Ag$_2$CsI$_3$ [Cmcm, no. 63]
functional: PET-OMAD-S (machine-learned potential)
E$_{form}$: -0.78 eV atom⁻¹

GaAl5P2As4 [Cm]
functional: TPSS
theoretical lowest direct bandgap: 1.735 eV

platinum monosulfide [P4$_2$/mmc, no. 131], neutral sulfur-on-platinum antisite, (001) biaxial strain ε = -1%, 32-atom cell, Pt-rich limit
functional: DFT (PBE)
formation enthalpy: 2.23 eV

Al3As2P [Cmc21]
functional: GFN1-xTB (tight binding)
bulk modulus K: 68 GPa